DFT results

free-standing (101)-oriented anatase TiO2 film (I41/amd, 6 cation layers thick), 2 × 1 lateral supercell, no passivation, Mg_Ti ×1 and V_O ×1 per 39 Å² cell, dopants in the outermost cation plane / r2SCAN on r2SCAN+rVV10 geometries (remark: not checked against measurements) / solution energy (taking up rock-salt MgO and giving off rutile TiO2): 0.729 eV per Mg / change on doping in the vacuum-level step (face near the dopants minus far face): -0.52 eV
Pca2_1 ZrO2 (100) slab in vacuum (6 cation layers), magnesium substituted for zirconium in the outermost cation layer, 1 Mg and 1 oxygen vacancy per 51 Å² (1×2) cell, bare surfaces, polar axis along c / PBEsol on r2SCAN+rVV10 geometries (remark: not checked against measurements; the doped film is only metastable) / solution energy (taking up rock-salt MgO and giving off monoclinic ZrO2): 0.149 eV per Mg / change on doping in the vacuum-level step (face near the dopants minus far face): -0.02 eV